{"formula": "BaSr₃O₄", "sg": "Pm3̄m", "case": "at 2 GPa", "xc": "r2SCAN meta-GGA", "lattice parameter a [Å]": 5.239, "D_calc [g/cm3]": 5.359, "mean NN distance [Å]": 2.620, "shortest Sr–X distance (X in the first shell) [Å]": 2.620, "first-shell Sr bond distance (max.) [Å]": 2.620, "volumetric strain [%]": -2.141}
{"formula": "PbRuTeO₆", "sg": "P312", "xc": "HSE06 hybrid DFT", "lattice parameter a [Å]": 5.234, "lattice constant c [Å]": 5.417, "D_calc [g/cm3]": 6.873, "mean NN distance [Å]": 2.010, "shortest Pb–X distance (X in the first shell) [Å]": 2.576, "first-shell Pb bond distance (max.) [Å]": 2.576}
{"formula": "Ag₂CuPSe₄", "sg": "I4̄", "xc": "r2SCAN meta-GGA", "lattice parameter a [Å]": 5.938, "lattice constant c [Å]": 10.58, "D_calc [g/cm3]": 5.573, "mean NN distance [Å]": 2.373, "average distance from Ag to its 4 nearest neighbors [Å]": 2.663}
{"formula": "SiGe", "sg": "P4₃22", "case": "-1.2% uniaxial strain along [001]", "xc": "r2SCAN meta-GGA", "lattice parameter a [Å]": 5.565, "lattice constant c [Å]": 5.480, "D_calc [g/cm3]": 3.941, "mean NN distance [Å]": 2.380, "shortest Ge–X distance (X in the first shell) [Å]": 2.397, "first-shell Ge bond distance (max.) [Å]": 2.434}